With r²SCAN on HSE06 geometries, we obtain for the O vacancy neighboring Ca replacing Ga in beta-Ga2O3 in C2/m (charge +3, spin 1, on the Ga site with 4 O at a mean 1.84 Å and the O site with 3 Ga at a mean 1.91 Å, about C1 symmetry, nucleus: Ga with 4 O at 1.82 to 1.86 Å, 3.38 Å from the atom with the most spin) (remark: the sign means little, as η is near 1) a ⁶⁹Ga quadrupolar coupling constant C_Q of 17.2 MHz.
Calculations on Mn replacing Ga neighboring Mg replacing Ga in alpha-GaN (charge 0, spin 3/2, about Cs symmetry, nucleus: Ga with 4 N at 1.93 to 2.01 Å, 3.18 Å from the atom with the most spin) with hybrid DFT (HSE06) yield a ⁶⁹Ga quadrupolar coupling constant C_Q of 18.9 MHz, a quadrupolar asymmetry parameter η_Q of 0.07, a ∫(ρ↑ − ρ↓) dV over the atom's Voronoi cell of 0.005 electrons, a PAW-sphere s spin population of the atom of 0.003 electrons, a PAW-sphere p spin population of the atom of 0.003 electrons and a d-orbital spin population in the atom's PAW sphere of -0.001 electrons.
With DD-PBE0 on HSE06 geometries, we obtain for Ga on Si's site next to S on O's site in alpha-quartz SiO2 in P3221 (charge 0, spin 1/2, about C1 symmetry, nucleus: Ga with 3 O at 1.76 to 1.79 Å and 1 S at 2.34 Å, part of the defect, 2.34 Å from the atom with the most spin) a ⁶⁹Ga quadrupolar coupling constant C_Q of 57.5 MHz and a ∫(ρ↑ − ρ↓) dV over the atom's Voronoi cell of -0.005 electrons.
With r²SCAN on HSE06 geometries, we obtain for Ga replacing Al neighboring C replacing O in alpha-Al2O3 in R-3c (charge +1, spin 1/2, about C1 symmetry, nucleus: Ga with 5 O at 1.89 to 2.11 Å and 1 C at 2.01 Å, part of the defect, 2.01 Å from the atom with the most spin) (remark: this charge is never the stable one) a ⁶⁹Ga quadrupolar coupling constant C_Q of -27.5 MHz and a ∫(ρ↑ − ρ↓) dV over the atom's Voronoi cell of 0.026 electrons.
With PBEsol on HSE06 geometries, we obtain for Ga replacing Sn neighboring F replacing O in cassiterite (SnO2) (charge +1, spin 1/2, about Cs symmetry, nucleus: Ga with 5 O at 1.89 to 2.18 Å, part of the defect, 2.18 Å from the atom with the most spin) a ⁶⁹Ga quadrupolar coupling constant C_Q of 29.4 MHz and a ∫(ρ↑ − ρ↓) dV over the atom's Voronoi cell of -0.006 electrons.
With hybrid DFT (HSE06), we obtain for an interstitial F atom neighboring W replacing In in monoclinic InGaZnO4 in P2/m (Ga and Zn ordered in rows, charge +1, spin 1/2, on the In site with 6 O at a mean 2.19 Å, about Cs symmetry, nucleus: Ga with 5 O at 1.86 to 2.09 Å, 3.64 Å from the atom with the most spin) (remark: sensitive to the k-mesh) a ⁶⁹Ga quadrupolar coupling constant C_Q of 23.2 MHz, a quadrupolar asymmetry parameter η_Q of 0.01, a ∫(ρ↑ − ρ↓) dV over the atom's Voronoi cell of 0.001 electrons, a PAW-sphere s spin population of the atom of 0.001 electrons and a PAW-sphere p spin population of the atom of 0.001 electrons.
With hybrid DFT (HSE06), we obtain for the C vacancy neighboring Ga replacing Si in 4H-SiC in P6_3mc (4H polytype, charge 0, spin 1/2, on the hexagonal site of Si and the quasi-cubic site of C, about Cs symmetry, nucleus: Ga with 3 C at 1.98 to 2.00 Å, part of the defect, 3.11 Å from the atom with the most spin) a ⁶⁹Ga quadrupolar coupling constant C_Q of 77.7 MHz, a quadrupolar asymmetry parameter η_Q of 0.02, a ∫(ρ↑ − ρ↓) dV over the atom's Voronoi cell of 0.015 electrons, a PAW-sphere s spin population of the atom of -0.003 electrons, a PAW-sphere p spin population of the atom of -0.008 electrons and a d-orbital spin population in the atom's PAW sphere of 0.008 electrons.
Calculations on N replacing O neighboring Ga replacing Mg in rock-salt MgO (charge +1, spin 1/2, about C2v symmetry, nucleus: Ga with 1 N at 1.99 Å and 5 O at 2.02 to 2.06 Å, part of the defect, 1.99 Å from the atom with the most spin) with r²SCAN on HSE06 geometries yield a ⁶⁹Ga quadrupolar coupling constant C_Q of -23.3 MHz and a ∫(ρ↑ − ρ↓) dV over the atom's Voronoi cell of -0.007 electrons.